Calculations on the (100) face of ScRuPtSn (space group I-4m2) (10.7 Å thick layer) with vdW-DF3-opt1 yield a WF of 4.16 eV.
With HSE06, we obtain for a (11-20) film of W2Al (about 13 Å thick ({110} on the underlying cubic axes), with Cu for the outermost Al) a WF of 4.87 eV.
With r²SCAN, we obtain for a film, in (111) orientation, of PdIn₂ (~7 Å thick) a WF of 4.20 eV.
With HLE17, we obtain for the (11-20) surface of Ba2PtAl2 (space group R-3m) (8.6 Å film) a WF of 2.76 eV.
Calculations on the (111) face of Sc₂Rh₆B (space group Fm-3m) (18.3 Å thick layer) with HSE06 yield a WF of 4.38 eV.
Calculations on the (110) face of ScTiNi₂ (space group P4/mmm) (4.3 Å thick layer) with GGA-PBEsol yield a WF of 3.61 eV.
Calculations on the (100) surface of Ba3Pd7In2 (space group C2/m) (4.7 Å film) with GGA-PBEsol yield a WF of 3.11 eV.
Calculations on a film, in (110) orientation, of Ta₃Ag₂ (~7 Å thick) with r²SCAN yield a WF of 4.60 eV.
With r²SCAN, we obtain for the (010) face of Zr₃CoBi (space group P2₁/m) (7.9 Å thick layer) a WF of 3.60 eV.
Calculations on the (110) face of TiMn₂Sb (space group Fm-3m) (4.2 Å thick layer) with BEEF-vdW (remark: doubtful) yield a WF of 4.17 eV.
With r²SCAN, we obtain for the (100) surface of BaCoSi2 (space group Pmmn) (7.7 Å film) a WF of 2.84 eV.
With HSE06, we obtain for the (10-10) face of ordered Ba₀.₅Ca₀.₅F (space group R-3m) (11.3 Å thick layer) a WF of 2.44 eV.
With GGA-PBEsol, we obtain for the (10-11) face of PdNi₂Sn₄ (space group R-3m) (10.6 Å thick layer) a WF of 4.44 eV.
With GGA-PBEsol, we obtain for the (001) surface of PuPt (space group Cmcm) (8.5 Å film) a WF of 3.42 eV.
Calculations on the (110) surface of Y3AgZn2 (space group P4/mmm) (5.0 Å film) with r²SCAN yield a WF of 3.28 eV.
Calculations on the (110) face of Hf₄ZrC₂N₃ (space group I4mm) (4.6 Å thick layer) with GGA-PBEsol yield a WF of 3.03 eV.
Calculations on the (110) surface of CrN (space group I4/m) (15.9 Å film) with r²SCAN yield a WF of 4.73 eV.
Calculations on the (101) face of Sc₂BiO₂ (space group I4/mmm) (10.5 Å thick layer) with r²SCAN yield a WF of 2.56 eV.
Calculations on the (010) face of ZrRhAs (space group Pnma) (3.9 Å thick layer) with r2SCAN+D3(BJ)+SOC yield a WF of 4.17 eV.
Calculations on the (001) face of PtNi₂ (space group I4₁/amd) (5.5 Å thick layer) with PBEsol+SOC yield a WF of 5.37 eV.
With GGA-PBEsol, we obtain for a (110) film of MoRu3Si2 (about 8 Å thick (on the ordered crystal's own axes)) a WF of 4.85 eV.
Calculations on the (100) face of LaPtRhGe₂ (space group P4/nmm) (4.3 Å thick layer) with BEEF-vdW yield a WF of 4.04 eV.
Calculations on the (010) face of Sc₃NiZn₂ (space group Cmmm) (13.7 Å thick layer) with GGA-PBEsol yield a WF of 3.96 eV.
With rVV10, we obtain for a 2D sheet of MnSeF (space group P3m1) (1 layer thick) (remark: doubtful) a WF of 5.23 eV.